Within r2SCAN on r2SCAN+rVV10 geometries, the reaction Si-Si + H2 → Si-H + H-Si of one molecule with one Si-Si bond in amorphous silicon nitride with excess silicon and 13 at.% incorporated H (SiN:H, simulated as Si$_{52}$N$_{56}$H$_{16}$) (single site chosen for a low-energy TS: bond length 2.26 Å, Si under attack bound to 3 N and 1 Si, departing Si bound to 3 N and 1 Si with angles of 96°, 109° and 122° to that bond) (remark: the same calculation in r2SCAN+rVV10 missed its lab check on reaction energies; the glass is a bond-switching model) is found to have a reaction energy (from the free gas and the empty glass, negative if favourable) of -0.08 eV.
The reaction Ga(C2H5)3(g) + H* → Ga(C2H5)2* + C2H6(g) (exchange with a surface group; the molecule's C atom bonds to the surface group's H atom, and the rest of the molecule stays on the surface) at a surface Al atom on H-covered AlN(0001) (H on three top atoms in four, 1.00 nm² cell) was studied in ωB97M-V//r2SCAN+rVV10 (remark: not checked against measurements; other bonds change too), where its reaction energy (from the separated reactants to the separated products) equals -2.46 eV, its reaction energy (from the separated reactants to the adsorbed products, before desorption) equals -3.15 eV and its desorption energy of the gaseous product equals 0.69 eV.
Within rev-vdW-DF2, the surface reaction of acac ligands with adsorbed CH$_3$OH to adsorbed Hacac and CH$_3$O on Ir(100) (Hacac: acetylacetone (enol), acac: acetylacetonate) (remark: not checked against measurements) is found to have a reaction energy (each species adsorbed separately) of -0.35 eV.
the reaction Hf(NH3)Cp2Cl* → Hf(NH2)Cp2Cl* + H* on Hf/N-terminated HfN(100) was studied in optB88-vdW//rev-vdW-DF2 (remark: this method puts whole depositions too far uphill), where its reaction energy (each species adsorbed separately) equals -2.59 eV.
the Al(C$_2$H$_5$)Cl$_2$* → Al(C$_2$H$_5$)Cl* + Cl* step on Al-terminated D0₂₃-ZrAl$_3$(110) was studied in RPBE//rev-vdW-DF2 (remark: this method puts whole depositions too far uphill), where its reaction energy (each species adsorbed separately) equals -0.11 eV.
The reaction NH2N(CH3)2(g) → NH2* + N(CH3)2* (dissociative adsorption; NH2 goes to the In rest atom and N(CH3)2 to the In adatom) at an adatom and the nearest rest atom (bare In and bare In) on clean InN(0001) with a 2×2 In-adatom reconstruction (surface supercell of 1.30 nm²) was studied in r2SCAN+rVV10 (remark: not checked against measurements; its electronic state is in doubt), where its reaction energy (from the separated reactants to the product) equals -2.85 eV.
the reaction CH3OH* → CH2OH* + H* on Si-terminated ZrSi2(021) (axes c < a < b) was studied in r2SCAN+rVV10//rev-vdW-DF2 (remark: not checked against measurements), where its reaction energy (each species adsorbed separately) equals -0.84 eV.
The etch step (*O)3Si(NH2) + HCl(g) → (*O)3SiCl + NH3(g) (HCl replacing NH2) on α-cristobalite SiO2(101) with 4.9 NH2 per nm² (1.63 nm² cell) was studied in HSE06-D3(BJ)//r2SCAN+rVV10 (remark: not checked against measurements; the surface is metastable, as it has a lower form), where its reaction energy (from the separated reactants to the separated products) equals -0.26 eV, its reaction energy (from the separated reactants to the separated products, at the best site found) equals -0.34 eV, its reaction energy (from the separated reactants to the adsorbed products, before desorption) equals -0.59 eV and its desorption energy of the gaseous product equals 0.33 eV.
the reaction H2O* + I* → HI* + OH* on Mo/Si-terminated tetragonal MoSi2(110) was studied in optB88-vdW//rev-vdW-DF2 (remark: not checked against measurements), where its reaction energy (each species adsorbed separately) equals 0.82 eV.
the reaction cyclo[CH(SiI2)CHCHCHCH]* → cyclo[CH(SiI)CHCHCHCH]* + I* on Si/Ti-terminated Ti5Si3(0001) was studied in r2SCAN+rVV10//rev-vdW-DF2 (remark: not checked against measurements; the surface itself rearranges; run without spin, with rev-vdW-DF2's change with spin added; the program warned about an electronic state), where its reaction energy (each species adsorbed separately) equals -1.72 eV.
the splitting of adsorbed CF into adsorbed carbon and fluorine atoms on the ruthenium (0001) surface already carrying 3.9 carbon atoms per square nanometer (A = 1.02 nm²) was studied in rev-vdW-DF2 (remark: not checked against measurements; the layer rearranges into a higher form than its reference, and a lower one may exist; the search may have missed a lower arrangement of the layer), where its reaction energy (each species adsorbed separately) equals 0.32 eV.
the elementary step CCHCCC* → CCHCC* + C* on RuAl(110) with mixed Al/Ru termination was studied in optB88-vdW//rev-vdW-DF2 (remark: not checked against measurements), where its reaction energy (each species adsorbed separately) equals -0.43 eV.
The etch step (*Si)GeCl3 + *Si-Cl → *Si-*Si + GeCl4(g), where the two that stay were already bonded before the step (GeCl4 leaving, with a neighbour's Cl; once the site has reacted with 2 Cl2) on Si$_{0.5}$Ge$_{0.5}$(100)-(2×1) with one Cl per dimer atom (bonded neighbors of one Ge in the initial state: Cl (2.17 Å), Cl (2.17 Å), Cl (2.17 Å), Si (2.52 Å), lateral cell area 1.22 nm²) was studied in rev-vdW-DF2//r2SCAN+rVV10 (remark: not checked against measurements; includes the strain of a crowded layer; one random arrangement of the alloy; the atom is taken from another neighbour than the equation's), where its reaction energy (to the separated products, at the best site found) equals 0.03 eV.
CH$_3$CH$_2$CH$_2$(a) → CH$_3$CH$_2$CH(a) + H(a) on the Al-terminated (10$\bar{1}$1) face of Ni$_2$Al$_3$ was studied in optB88-vdW//rev-vdW-DF2 (remark: not checked against measurements), where its reaction energy (each species adsorbed separately) equals -0.06 eV.
AlCl₂I* → AlClI* + Cl* on Al/Cu-terminated θ-CuAl₂(101) was studied in r2SCAN+rVV10//rev-vdW-DF2 (remark: this method puts whole depositions too far uphill), where its reaction energy (each species adsorbed separately) equals -0.04 eV.
The reaction La-O + NH3 → La-NH2 + H-O of one molecule with one La-O bond in amorphous La$_2$O$_3$ network (one representative scissile bond (2.36 Å), attacked La centre bound to 6 O, leaving-group O bound to 4 La at 100°, 120° and 133° to the scissile bond) was studied in r2SCAN+rVV10 (remark: this method missed its lab check on reaction energies; a learned potential made the glass; other bonds change too; the search is unsure in glasses with a metal; the attacked bond doesn't fully break), where its reaction energy (from the free gas and the empty glass, negative if favourable) equals 0.33 eV.